First-principles data

- CaAuIn<sub>3</sub> (I4mm): DFT (PBEsol) lowest optical phonon at the zone centre (negative if imaginary) 49.18 cm⁻¹
- ZnGa2GeO6 (P-6m2): MACE-MPA-0 (machine-learned potential) lowest optical phonon at the zone centre (negative if imaginary) 65.91 cm⁻¹